Computed values

1. tetragonal Pb2InCl5 in #140: r2SCAN+rVV10 total magnetic moment per atom 0.00 μB/atom
2. Mo6IrSi in Pm-3: r²SCAN total magnetic moment per atom 0.00 μB/atom
3. hexagonal Ti2ReC3 in #194: r²SCAN total magnetic moment per atom 0.00 μB/atom
4. tetragonal SmMo2Si2C in #123: r²SCAN (remark: 4f moments left out) total magnetic moment per atom 0.00 μB/atom
5. RbTi2N3 in P-3m1: PBEsol total magnetic moment per atom 0.00 μB/atom
6. ThPdSn in P-62m: r²SCAN total magnetic moment per atom 0.00 μB/atom
7. monoclinic LiSn2Se3 in #12: r2SCAN+rVV10 total magnetic moment per atom 0.00 μB/atom
8. monoclinic Y3Sc2Ge3 in #8: r²SCAN total magnetic moment per atom 0.05 μB/atom
9. MgZr2CF4 in P-3m1: PBEsol total magnetic moment per atom 0.00 μB/atom
10. Nb2GeC MAX phase in P63/mmc: r²SCAN total magnetic moment per atom 0.00 μB/atom
11. hexagonal BaHgSi in #194: r²SCAN total magnetic moment per atom 0.00 μB/atom
12. orthorhombic BiZn2O2(PO4) in #62: r²SCAN total magnetic moment per atom 0.00 μB/atom